Simulation summary

According to B2GP-PLYP-D3(BJ)//ωB97X-D3(BJ), the gas-phase dissociative electron attachment e⁻ + AlMe2(NEt2) → AlMe2 + NEt2⁻ (remark: not checked against measurements) has a thermochemical threshold at 0 K of 3.37 eV.
At the r2SCAN-D4//ωB97X-D3(BJ) level, the gas-phase dissociative electron attachment e⁻ + InMe2(hfac) → InMe(hfac) + CH3⁻ (hfac: hexafluoroacetylacetonato) (remark: not checked against measurements) shows a thermochemical threshold at 0 K of 2.66 eV.
According to r2SCAN-D4//ωB97X-D3(BJ), the gas-phase dissociative electron attachment e⁻ + Mg(NH2)(OiPr) → Mg(OiPr)⁻ + NH2 (remark: not checked against measurements) has a thermochemical threshold at 0 K of 2.16 eV.
According to r2SCAN-D4//ωB97X-D3(BJ), the gas-phase ion-pair formation e⁻ + P2 → P⁺ + P⁻ + e⁻ (parent molecule: diphosphorus) (remark: not checked against measurements) has a thermochemical threshold at 0 K of 14.67 eV.
At the CCSD(T)//ωB97X-D3(BJ) level, the electron-induced dipolar dissociation of gaseous SnFCl into Cl⁻ and SnF⁺ (remark: not checked against measurements) shows a thermochemical threshold at 0 K of 7.73 eV.
According to r2SCAN-D4//ωB97X-D3(BJ), the gas-phase electron-impact dissociative ionization CHFI2 + e⁻ → H⁺ + CFI2 + 2e⁻ has a thermochemical threshold at 0 K of 17.36 eV.
At the ωB97M-V//ωB97X-D3(BJ) level, the gas-phase dissociative ionization e⁻ + BH(OtBu) → BH⁺ + OtBu + 2 e⁻ (remark: not checked against measurements) shows a thermochemical threshold at 0 K of 14.83 eV.
According to B2GP-PLYP-D3(BJ)//ωB97X-D3(BJ), the gas-phase ion-pair formation e⁻ + Cu(acac)(PF3) → Cu(acac)⁺ + PF3⁻ + e⁻ (acac: acetylacetonato) (remark: not checked against measurements; the double hybrid and the other functionals disagree) has a thermochemical threshold at 0 K of 10.33 eV.
At the PBE0-D3(BJ)//ωB97X-D3(BJ) level, dissociative electron attachment to gas-phase BiH2 yielding H⁻ and BiH (remark: not checked against measurements) shows a thermochemical threshold at 0 K of 1.52 eV.
According to r2SCAN-D4//ωB97X-D3(BJ), the gas-phase dissociative electron attachment e⁻ + ScMe2 → ScMe⁻ + CH3 (remark: not checked against measurements) has a thermochemical threshold at 0 K of 1.96 eV.
According to PBE0-D3(BJ)//ωB97X-D3(BJ), the gas-phase ion-pair formation e⁻ + BMe2Br → BMeBr⁺ + CH3⁻ + e⁻ (remark: not checked against measurements) has a thermochemical threshold at 0 K of 11.13 eV.
At the r2SCAN-D4//ωB97X-D3(BJ) level, the gas-phase dissociative ionization e⁻ + BCl3(SMe2) → BCl2(SMe2)⁺ + Cl + 2 e⁻ (remark: not checked against measurements) shows a thermochemical threshold at 0 K of 10.26 eV.
According to PBE0-D3(BJ)//ωB97X-D3(BJ), the gas-phase ion-pair formation e⁻ + B(OEt)2 → B(OEt)⁻ (as loosely held pieces) + OEt⁺ (rearranged) + e⁻ (remark: not checked against measurements) has a thermochemical threshold at 0 K of 9.24 eV.
According to B2GP-PLYP-D3(BJ)//ωB97X-D3(BJ), the gas-phase dissociative ionization e⁻ + tBuNHNH2 → NHtBu⁺ (rearranged) + NH2 + 2 e⁻ (parent molecule: tert-butylhydrazine) (remark: this method's mean absolute error is over its lab check's limit) has a thermochemical threshold at 0 K of 7.52 eV.
According to PBE0-D3(BJ)//ωB97X-D3(BJ), the gas-phase dissociative ionization e⁻ + Co(O)H2 → CoH2 + O⁺ + 2 e⁻ (remark: not checked against measurements; the double hybrid and the other functionals disagree; a species has a lower, rearranged form; the neutral has a lower form) has a thermochemical threshold at 0 K of 16.58 eV.
According to CCSD(T)//ωB97X-D3(BJ), dissociative electron attachment to gas-phase MoO3 yielding O⁻ and MoO2 (remark: not checked against measurements; some of this molecule's thresholds have a large triples correction) has a thermochemical threshold at 0 K of 4.59 eV.